r2SCAN meta-GGA gives LaNaK₂F₆ [P4/mbm, tetragonal] (remark: doubtful) a hole effective mass (harmonic mean over directions) of 4.007 m_0.